Computed values

formula, space group, case, theory, remark, result
the gas-phase dissociative ionization e⁻ + PHMe2 → PMe2⁺ + H + 2 e⁻, -, -, B2GP-PLYP-D3(BJ)//ωB97X-D3(BJ), not checked against measurements, thermochemical threshold energy at 0 K 11.20 eV
Nb(OH)3⁺ + OH⁻ channel in the electron-impact ion-pair dissociation of gas-phase Nb(OH)4, -, -, B2GP-PLYP-D3(BJ)//ωB97X-D3(BJ), not checked against measurements, thermochemical threshold energy at 0 K 8.97 eV
the gas-phase dissociative electron attachment e⁻ + SnMe3(NSi2H6) → SnMe3⁻ + NSi2H6, -, -, ωB97M-V//ωB97X-D3(BJ), not checked against measurements, thermochemical threshold energy at 0 K 2.21 eV
(101)[010] symmetric tilt boundary of a θ-CuAl2 bicrystal with boron in interstitial boundary sites, -, areal solute density 4.34 atoms/nm², PBEsol + Landauer transport, the same calculation in r2SCAN missed its lab check on pure metals' clean boundaries; a lower structure of the clean boundary exists; the solute changed the boundary's structure; may not be converged, specific resistance added to the clean boundary's 0.247 fΩ m²; specific resistance 0.885 fΩ m²; mean electron reflection probability 47.3 %; Landauer conductance per area 0.5342 ×10¹⁵ S/m²
low-density non-crystalline InGaZnO4 (mass density 5.24 g/cm³), -, "In atom (neighbours O at 2.10, 2.21, 2.27, 2.27, 2.27 and 2.43 Å; H at 2.31 Å; nearest metal Zn at 3.01 Å; 2.31 Å from the defect) at an O vacancy holding one H (charge 0; as H on metal; the missing O was bonded to 2 In and 1 Zn; nearest metals In at 1.8 Å, In at 1.9 Å, Zn at 2.2 Å, Zn at 2.5 Å and In at 3.5 Å)", LAK on r²SCAN geometries, not checked against measurements; a learned potential made the glass; the isotropic part lacks core polarization; this form is never the stable one in HSE06, isotropic ¹¹⁵In hyperfine coupling 149 MHz; principal ¹¹⁵In hyperfine value (smallest in size) 146 MHz; principal ¹¹⁵In hyperfine value (middle in size) 146 MHz; principal ¹¹⁵In hyperfine value (largest in size) 156 MHz
Lu2Ni2Al, No. 71, "r2SCAN-relaxed structure, a < b < c", LAK, -, mean Fermi velocity 5.42 ×10⁵ m/s
"SiI3OC(CH3)(CHC(CH3)(O))(a) fragmentation to acac(a) + SiI3(a) on (011)-oriented, Si-terminated RhSi (MnP type, axes chosen so that b < a < c)", -, acac: acetylacetonate, RPBE//rev-vdW-DF2, "only an estimate, as no saddle converged; a reactant or product has no intact minimum; further bonds break past the saddle", energy of the transition state relative to the gas-phase reactant 0.06 eV
amorphous HfO2 surface with an OH density of 6.7 nm⁻², -, "reaction O-H* + HfCl4 → O-HfCl3* + HCl at a full inhibitor layer of benzenethiol (bound by PhSH + OH* → C6H5S* + H2O; 4.2 per nm²), simulation cell cross-section 1.19 nm²", HSE06-D3(BJ)//r²SCAN+rVV10, not checked against measurements; one patch of a glass that a learned potential made; other bonds change too, reaction energy (from the separated reactants to the separated products) 0.33 eV
amorphous SiO2 surface with an OH density of 4.1 nm⁻², -, "reaction O-H* + Hf(NMe2)4 → O-Hf(NMe2)3* + HNMe2 (Hf(NMe2)4 = tetrakis(dimethylamido)hafnium) at a full inhibitor layer of CF3COOH (bound by CF3COOH + OH* → C2O2F3* + H2O; 3.4 per nm²), less one molecule per cell,, 10 Pa gas pressure, 1.45 nm² cell", transition-state theory on optB88-vdW//r²SCAN+rVV10, "not checked against measurements; from a constrained structure, not a true saddle; one patch of a glass that a learned potential made; the slab has a lower form; with estimated vibrations", log10 of the rate constant of the reaction from the adsorbed state in s⁻¹ (250 °C) 6.1
8-cation-layer unsupported (100) slab of anatase TiO2 (space group I41/amd), -, "cell: 2×1, cell area: 72 Å², HCl uptake: 4 per face per cell", LDA on r²SCAN+rVV10 geometries, not checked against measurements, "surface energy (mean of both faces, relative to the crystal and free HCl at 0 K) -0.32 J/m2; energy change from the bare film (per HCl taken up, negative if favorable) -1.375 eV"
gaseous BBr2(SH), -, name: dibromo(sulfanyl)borane, binary-encounter-Bethe (BEB) theory on Hartree-Fock orbitals with an ωB97M-V threshold, not checked against measurements, total electron-impact ionization cross section at 12 eV 0.425 Å²; total electron-impact ionization cross section at 15 eV 2.27 Å²; total electron-impact ionization cross section at 20 eV 5.61 Å²; total electron-impact ionization cross section at 30 eV 9.73 Å²; total electron-impact ionization cross section at 50 eV 12.7 Å²; total electron-impact ionization cross section at 70 eV 12.9 Å²
MnP-type NiSi, Pnma, "Ru on Ni's site next to a vacancy of Ni, in the lowest form on its migration path", RPBE, a rival form or path lies close; not checked against measurements, lowest principal value of the elastic dipole (positive if it expands the crystal) -3.5 eV; middle principal value of the elastic dipole (positive if it expands the crystal) -0.2 eV; highest principal value of the elastic dipole (positive if it expands the crystal) 2.8 eV
clean Si0.5Ge0.5(100) with the p(2×2) buckled-dimer reconstruction, -, "one impact of a neutral 25 eV Ar atom, incident along the normal, aimed at a point 0.1 Å from the middle of the widest gap between the top atoms, on a line that passes 0.51 Å from Ge 2.9 Å below the top and 1.52 Å from Ge 4.3 Å below the top, slab at 0 K", r²SCAN molecular dynamics, "not checked against measurements; one trajectory, not a mean", kinetic energy of the reflected Ar 6.71 eV; share of its energy that the reflected Ar keeps 26.8 %; exit angle of the reflected Ar (from the normal) 18 degrees; scattering angle of the reflected Ar (from its incident direction) 162 degrees
"aqueous cleavage of the Si-O bond of C6H18O3Si3 (SMILES C[Si]1(C)O[Si](C)(C)[O:2][Si:1](C)(C)O1, between its mapped atoms) by acid hydrolysis with H3O⁺", -, "associative pathway, 3 additional explicit waters, etchant concentration 1 mol/L", LC-ωPBE-D3(BJ)/SMD//B3LYP-D4, "this method missed its lab check; the change with temperature is unreliable; probably too high, as the hydronium must stay beside the bond", "log10 of the Eyring rate per bond in s⁻¹ (80 °C, 1 mol/L of etchant) -2.5; log10 of the Eyring rate per bond in s⁻¹ (160 °C, 1 mol/L of etchant) -1.3"
amorphous Al2O3 surface with an OH density of 7.2 nm⁻², -, "etch step *Al + *OH + HF(g) + HF(g) → *Al-F + HF(g) + H2O(g) (HF turning OH into H2O, with a second HF as the proton's relay), 1.11 nm^2 surface supercell", ωB97M-V//r²SCAN+rVV10, "not checked against measurements; one patch of a glass that a learned potential made; the surface is metastable, as it has a lower form", "reaction energy (from the separated reactants to the separated products) -0.62 eV; reaction energy (from the separated reactants to the separated products, at the best site found) -0.70 eV; reaction energy (from the separated reactants to the adsorbed products, before desorption) -1.64 eV; desorption energy of both gaseous products 1.02 eV"
clean molybdenum (110) surface, -, "ordered monolayer of the amine C10H6F17N (R-NH2 → RNH2*, R = 1H,1H,2H,2H-perfluorodecyl), coverage 2.86 molecules nm⁻², 1 per surface cell", optB88-vdW on rev-vdW-DF2 geometries, not checked against measurements; noisy by about 0.05 eV, work function of the uncoated surface 4.84 eV
gaseous PH2(NH2), -, -, PBE0-D3(BJ), -, dipole moment 1.60 D; HOMO energy -7.28 eV; computed HOMO-LUMO gap 6.81 eV; zero-point energy 115.2 kJ/mol; standard entropy at 298 K 259 J/(mol K); harmonic wavenumber of the strongest infrared band 473 cm-1
the gas-phase abstraction CuI + SiH3 → Cu + SiH3I, -, -, ωB97X-D3(BJ), -, reaction entropy at 298 K and 1 bar -36.0 J/(mol K); zero-point contribution to the reaction enthalpy 9.6 kJ/mol
adsorbed Br atom on the bare (0001) surface of ruthenium, -, adsorbate loading of 0.99 per nm², RPBE, the same calculation in r2SCAN+rVV10 missed its lab check, adsorption energy (negative if bound) -3.19 eV; adsorption energy (against half a free Br2 molecule) -2.07 eV
"surface-bound CCCCC on IrSi (011) in the b < a < c axis setting, Si-terminated", -, -, RPBE//rev-vdW-DF2, the same calculation in rev-vdW-DF2 missed its lab check, formation energy (against CH4(g) and H2(g)) 11.60 eV
bare (10-10) facet of hexagonal wurtzite ZnO, -, "N atom (in C4H12HfN2; bonded to 2 C and Hf, and to Zn of the surface; one of 2 alike) of the adsorbed product of the step Hf(NMe2)3* → Hf(NMe2)2* + NMe2* (earlier: Hf(NMe2)4 dissociates at its bond to NMe2), coverage = 0.75/nm2", r²SCAN ΔSCF on r²SCAN+rVV10 geometries, not checked against measurements; the product may have lower forms, core-level N 1s binding-energy shift (relative to N bonded to 2 C and Hf in gaseous Hf(NMe2)4) 0.40 eV; initial-state part of the N 1s shift (relative to N bonded to 2 C and Hf in gaseous Hf(NMe2)4) 1.57 eV; final-state (screening) part of the N 1s shift (relative to N bonded to 2 C and Hf in gaseous Hf(NMe2)4) -1.17 eV
fluorine-on-oxygen substitutional defect in amorphous indium-gallium-zinc oxide (In:Ga:Zn molar ratio of 4:2:3), -, "averaged over sites, E_F = CBM, ½F2 and ½O2 references", HSE06 (relaxed in HSE06), a learned potential made the glass; not checked against measurements, formation energy (charge +1) -0.95 eV
β-Si3N4(0001) with NH2 and NH coverages of 6.0 and 6.0 nm⁻², -, "band of the C-H stretch of CH3 bonded to N (the 3rd highest in wavenumber of 4 such; one mode per cell) at the reacting site after the step N-H* + Hf(NEtMe)4 → N-Hf(NEtMe)3* + HNEtMe, supercell cross-section 1.5 nm²", rev-vdW-DF2, such values missed their lab check in r2SCAN+rVV10; the product may have lower forms, harmonic wavenumber 2903 cm-1
4H-silicon carbide, No. 186, "interstitial tungsten (W_{i}), 4H polytype, charge +3, spin 1/2, about Cs symmetry, nucleus: C with 4 Si at 1.89 to 2.04 Å and 1 W at 2.17 Å, 2.17 Å from the atom with the most spin, mean of 2 alike", HSE06, -, principal ¹³C hyperfine value (smallest in size) -3.37 MHz; principal ¹³C hyperfine value (middle in size) -4.17 MHz; principal ¹³C hyperfine value (largest in size) 13.0 MHz; core-polarization part of the isotropic ¹³C hyperfine coupling -5.97 MHz